{"formula": "amorphous 1:3:2 indium-gallium-zinc oxide", "case": "O atom (bonded to 1 Ga and 2 Zn at 1.78 to 1.96 Å), defect-free, quenched sample 3", "xc": "r2SCAN with semicore states", "remark": "such values missed their lab check; a learned potential made the glass", "¹⁷O QCC (C_Q) [MHz]": 5.59}
{"formula": "amorphous In-Ga-Zn oxide (In:Ga:Zn = 2:1:2)", "case": "O atom (bonded to 2 In and 1 Ga; to 3 In and 1 Ga without the defect; 3.75 Å from the defect) at interstitial H (charge +1; as a hydroxyl; nearest metals Ga at 2.3 Å, Zn at 2.4 Å, Ga at 2.5 Å, Ga at 2.9 Å and In at 3.3 Å)", "xc": "HSE06 on r2SCAN geometries", "remark": "such values missed their lab check; a learned potential made the glass; includes a lasting rearrangement of the glass", "¹⁷O QCC (C_Q) [MHz]": 3.32}
{"formula": "amorphous 10:1:1 indium-gallium-zinc oxide", "case": "O atom (bonded to 3 In at 2.01 to 2.14 Å), defect-free, quenched sample 4", "xc": "LAK on r2SCAN geometries", "remark": "such values missed their lab check; a learned potential made the glass", "¹⁷O QCC (C_Q) [MHz]": 3.40}
{"formula": "In-Ga-O in the amorphous phase (In:Ga at. ratio 1:2)", "case": "O atom (bonded to 1 In and 2 Ga; 3.36 Å from the defect) (the lower in coupling of 2 such) at an O vacancy (charge 0; the missing O was bonded to 1 In and 2 Ga; nearest metals Ga at 1.6 Å, Ga at 1.7 Å, In at 2.2 Å, In at 3.3 Å and Ga at 3.5 Å)", "xc": "LAK on r2SCAN geometries", "remark": "such values missed their lab check; a learned potential made the glass", "¹⁷O QCC (C_Q) [MHz]": -5.23}
{"formula": "In-Zn-O in the amorphous phase (In:Zn at. ratio 5:1)", "case": "O atom (bonded to 4 In; 3.97 Å from the defect) (the lower in coupling of 2 such) at an O vacancy (charge +2; the missing O was bonded to 4 In; nearest metals In at 2.1 Å, In at 2.2 Å, In at 2.3 Å, In at 2.3 Å and In at 3.4 Å)", "xc": "DFT (r2SCAN)", "remark": "such values missed their lab check; a learned potential made the glass; includes a lasting rearrangement of the glass", "¹⁷O QCC (C_Q) [MHz]": -1.03, "asymmetry ηQ of the quadrupole coupling tensor": 0.39}
{"formula": "low-density a-InGaZnO4 model with ρ = 4.75 g·cm⁻³", "case": "O atom (bonded to 3 In; 3.14 Å from the defect) at an O vacancy (charge +2; the missing O was bonded to 2 In and 1 Zn; nearest metals In at 2.2 Å, Zn at 2.3 Å, In at 2.4 Å, Ga at 3.2 Å and In at 3.5 Å)", "xc": "HSE06 on r2SCAN geometries", "remark": "such values missed their lab check; a learned potential made the glass; includes a lasting rearrangement of the glass", "¹⁷O QCC (C_Q) [MHz]": 6.07}
{"formula": "am-Ga2O3", "case": "O atom (bonded to 3 Ga at 1.85 to 1.98 Å) (the higher in coupling of 2 such), defect-free, quenched sample 3", "xc": "DFT (r2SCAN)", "remark": "such values missed their lab check; a learned potential made the glass", "¹⁷O QCC (C_Q) [MHz]": 3.86, "asymmetry ηQ of the quadrupole coupling tensor": 0.78}
{"formula": "amorphous 4:2:3 indium-gallium-zinc oxide", "case": "O atom (bonded to 1 In, 2 Ga and 1 Zn; 2.98 Å from the defect) at interstitial H (charge -1; as H on metal; nearest metals Zn at 1.6 Å, Zn at 2.0 Å, Ga at 2.5 Å, In at 3.2 Å and In at 3.2 Å)", "xc": "LAK on r2SCAN geometries", "remark": "such values missed their lab check; a learned potential made the glass; usually not the lowest form at this charge", "¹⁷O QCC (C_Q) [MHz]": 2.92}
{"formula": "amorphous 1:1:2 indium-gallium-zinc oxide", "case": "O atom (bonded to 1 In, 1 Ga and 1 Zn at 1.82 to 2.21 Å), defect-free, quenched sample 6", "xc": "HSE06 on r2SCAN geometries", "remark": "such values missed their lab check; a learned potential made the glass", "¹⁷O QCC (C_Q) [MHz]": 5.15}
{"formula": "am-In2O3", "case": "O atom (of a hydroxyl; neighbours In at 2.17 Å (which has 6 O), In at 2.35 Å (6 O); H at 0.995 Å; 0.99 Å from the defect) at interstitial H (charge +1; as a hydroxyl; nearest metals In at 2.4 Å, In at 2.4 Å, In at 2.8 Å, In at 2.9 Å and In at 3.3 Å)", "xc": "LAK on r2SCAN geometries", "remark": "such values missed their lab check; a learned potential made the glass", "¹⁷O QCC (C_Q) [MHz]": -4.44, "asymmetry ηQ of the quadrupole coupling tensor": 0.37}
{"formula": "In-Ga-O in the amorphous phase (In:Ga at. ratio 1:5)", "case": "O atom (bonded to 3 Ga; 2.90 Å from the defect) at an O vacancy (charge +2; the missing O was bonded to 1 In and 2 Ga; nearest metals Ga at 2.0 Å, In at 2.4 Å, Ga at 2.5 Å, Ga at 3.4 Å and Ga at 3.7 Å)", "xc": "HSE06 on r2SCAN geometries", "remark": "such values missed their lab check; a learned potential made the glass; the structure isn't a minimum in HSE06; includes a lasting rearrangement of the glass", "¹⁷O QCC (C_Q) [MHz]": 5.44}
{"formula": "amorphous In-Ga oxide (In:Ga = 1:1)", "case": "O atom (bonded to 1 In and 2 Ga; 3.88 Å from the defect) at interstitial H (charge +1; as a hydroxyl; nearest metals Ga at 2.4 Å, In at 2.7 Å, Ga at 3.0 Å, Ga at 3.0 Å and In at 3.1 Å)", "xc": "HSE06 on r2SCAN geometries", "remark": "such values missed their lab check; a learned potential made the glass", "¹⁷O QCC (C_Q) [MHz]": 5.27}
{"formula": "In-Zn-O in the amorphous phase (In:Zn at. ratio 1:3)", "case": "O atom (bonded to 1 In and 3 Zn; 3.00 Å from the defect) at an O vacancy holding one H (charge +1; as H on metal; the missing O was bonded to 1 In and 3 Zn; nearest metals Zn at 2.0 Å, Zn at 2.0 Å, In at 2.4 Å, Zn at 2.4 Å and Zn at 3.2 Å)", "xc": "HSE06 on r2SCAN geometries", "remark": "such values missed their lab check; a learned potential made the glass", "¹⁷O QCC (C_Q) [MHz]": -1.32}
{"formula": "amorphous In-Ga-Zn oxide (In:Ga:Zn = 3:1:2)", "case": "O atom (neighbours Ga at 1.86 Å (which has 3 O), Zn at 1.89 Å (4 O), In at 2.12 Å (5 O); 2.38 Å from the defect) at an O vacancy holding one H (charge -1; as H on metal; the missing O was bonded to 2 In and 1 Ga; nearest metals In at 2.0 Å, In at 2.3 Å, Ga at 2.4 Å, Ga at 3.0 Å and Zn at 3.5 Å)", "xc": "LAK on r2SCAN geometries", "remark": "such values missed their lab check; a learned potential made the glass; metals trap two of the electrons, and in HSE06 such forms are almost never as stable as charge +1", "¹⁷O QCC (C_Q) [MHz]": 3.83, "asymmetry ηQ of the quadrupole coupling tensor": 0.24}
{"formula": "amorphous 2:1:3 indium-gallium-zinc oxide", "case": "O atom (bonded to 1 Ga and 2 Zn; to 2 Ga and 2 Zn without the defect; 2.14 Å from the defect) at an O vacancy (charge +2; the missing O was bonded to 1 In, 1 Ga and 2 Zn; nearest metals Zn at 2.1 Å, Zn at 2.1 Å, In at 2.4 Å, Ga at 2.6 Å and In at 3.0 Å)", "xc": "HSE06 on r2SCAN geometries", "remark": "such values missed their lab check; a learned potential made the glass", "¹⁷O QCC (C_Q) [MHz]": 4.72}
{"formula": "amorphous 5:1:3 indium-gallium-zinc oxide", "case": "O atom (bonded to 2 In, 1 Ga and 1 Zn; to 1 In and 2 Ga without the defect; 3.83 Å from the defect) at interstitial H (charge -1; as a hydroxyl; nearest metals Ga at 2.4 Å, In at 2.4 Å, In at 2.7 Å, Ga at 2.9 Å and In at 2.9 Å)", "xc": "DFT (r2SCAN)", "remark": "such values missed their lab check; a learned potential made the glass; the structure isn't a minimum in HSE06; metals trap two of the electrons, and in HSE06 such forms are almost never as stable as charge +1; includes a lasting rearrangement of the glass", "¹⁷O QCC (C_Q) [MHz]": 3.77, "asymmetry ηQ of the quadrupole coupling tensor": 0.62}
{"formula": "In-Ga-O in the amorphous phase (In:Ga at. ratio 3:1)", "case": "O atom (bonded to 2 In and 2 Ga at 1.89 to 2.35 Å), defect-free, quenched sample 2", "xc": "r2SCAN with semicore states", "remark": "such values missed their lab check; a learned potential made the glass", "¹⁷O QCC (C_Q) [MHz]": 3.86}
{"formula": "amorphous Ga-Zn oxide (Ga:Zn = 2:1)", "case": "O atom (bonded to 2 Ga and 1 Zn; 3.60 Å from the defect) at interstitial H (charge +1; as a hydroxyl; nearest metals Ga at 2.4 Å, Ga at 2.5 Å, Zn at 2.8 Å, Zn at 2.9 Å and Zn at 3.3 Å)", "xc": "HSE06 on r2SCAN geometries", "remark": "such values missed their lab check; a learned potential made the glass; includes a lasting rearrangement of the glass", "¹⁷O QCC (C_Q) [MHz]": 4.17}
{"formula": "amorphous Ga-Zn oxide (Ga:Zn = 5:1)", "case": "O atom (bonded to 2 Ga and 1 Zn at 1.81 to 2.07 Å), defect-free, quenched sample 2", "xc": "HSE06 on r2SCAN geometries", "remark": "such values missed their lab check; a learned potential made the glass", "¹⁷O QCC (C_Q) [MHz]": -4.45}
{"formula": "amorphous 2:1:1 indium-gallium-zinc oxide", "case": "O atom (bonded to 2 In and 2 Ga at 1.88 to 2.41 Å), defect-free, quenched sample 3", "xc": "LAK on r2SCAN geometries", "remark": "such values missed their lab check; a learned potential made the glass", "¹⁷O QCC (C_Q) [MHz]": -3.59}
{"formula": "amorphous In-Ga-Zn oxide (In:Ga:Zn = 2:2:1)", "case": "O atom (bonded to 2 In, 1 Ga and 1 Zn at 1.92 to 2.19 Å), defect-free, quenched sample 5", "xc": "HSE06 on r2SCAN geometries", "remark": "such values missed their lab check; a learned potential made the glass; the sign means little, as η is near 1", "¹⁷O QCC (C_Q) [MHz]": 1.97}
{"formula": "amorphous 1:1:4 indium-gallium-zinc oxide", "case": "O atom (bonded to 2 Ga and 2 Zn; to 2 Ga and 1 Zn without the defect; 3.58 Å from the defect) at an O vacancy (charge +2; the missing O was bonded to 1 Ga and 3 Zn; nearest metals Zn at 2.2 Å, Zn at 2.4 Å, Ga at 2.4 Å, Zn at 2.6 Å and Ga at 3.1 Å)", "xc": "DFT (r2SCAN)", "remark": "such values missed their lab check; a learned potential made the glass", "¹⁷O QCC (C_Q) [MHz]": 4.01, "asymmetry ηQ of the quadrupole coupling tensor": 0.63}
{"formula": "amorphous 2:3:1 indium-gallium-zinc oxide", "case": "O atom (bonded to 1 In and 2 Ga; 3.19 Å from the defect) at an O vacancy (charge 0; the missing O was bonded to 1 In and 2 Ga; nearest metals Ga at 1.4 Å, Ga at 1.7 Å, In at 2.3 Å, Ga at 3.5 Å and Zn at 3.6 Å)", "xc": "HSE06 on r2SCAN geometries", "remark": "such values missed their lab check; a learned potential made the glass", "¹⁷O QCC (C_Q) [MHz]": 6.22}